According to r²SCAN, LaNb2Al4 [I4/mmm] has a density of states at the Fermi level of 0.89 per eV per atom.
At the r²SCAN+rVV10 level, monoclinic Rb3Sc2PaTe6 [C2/m] shows a Pa-site μ_spin magnitude (incl. SOC) of 1.10 Bohr magnetons.
According to r²SCAN, ZnGeAsP [I212121] has a hole effective mass along the a axis of 0.36 mₑ, a c-axis hole mass mh,c of 0.36 mₑ and a hole effective mass along the b axis of 0.38 mₑ.
According to r²SCAN, Zr3Cu2Zn3 [P-62m] has a volume of 17 Å³/atom.
At the r²SCAN level, tetragonal HfZrAu2 [P4mm] shows a bulk modulus of 145 GPa.
At the r²SCAN level, triclinic ScMn11B [P1] shows a ΔHf of 0.0 eV/atom.
According to r²SCAN, (NH4)2NaAlF6 [Fm-3m] has a G of 18.4 GPa, a modulus of elasticity in tension of 48.7 GPa, a Poisson coefficient of 0.32, a D_calc of 2.27 g/cm^3, a B of 46.0 GPa and a universal elastic anisotropy index of 0.17.
According to r²SCAN, orthorhombic LaYCo2 [Pmc21] has an elastic tensor component C44 of 22.8 GPa, an elastic tensor component C55 of 24.6 GPa and an elastic tensor component C66 of 29.5 GPa.